DFT results

PBE gives a neutral indium monovacancy (V<sub>In</sub>) in CuAu-ordered GaInP<sub>2</sub> (P-4m2, tetragonal) (32 atoms per supercell, pure elements as reference) a ΔE<sub>f</sub> of 3.9 eV.
PET-OMat-S+D3(BJ) (machine-learned potential) gives a neutral lithium monovacancy (V<sub>Li</sub>) in HgLiP (R3m, rhombohedral) (biaxially strained by +3% in the (111) plane, supercell of 24 atoms, pure-element chemical potentials) a ΔE<sub>f</sub> of 1.8 eV.
SevenNet-0 (machine-learned potential) gives a neutral titanium antisite on the magnesium site (Ti<sub>Mg</sub>) in C<sub>2</sub>Co<sub>6</sub>MgTi (P4/mmm, tetragonal) (40 atoms per supercell, pure elements as reference) a ΔE<sub>f</sub> of -0.9 eV.
PET-OMat-S (machine-learned potential) predicts that a neutral nitrogen monovacancy (V<sub>N</sub>) (next to 1 Si) in Hf<sub>3</sub>N<sub>8</sub>Si<sub>3</sub> (R3, rhombohedral) (28 atoms per supercell, pure elements as reference) has a ΔE<sub>f</sub> of 3.1 eV.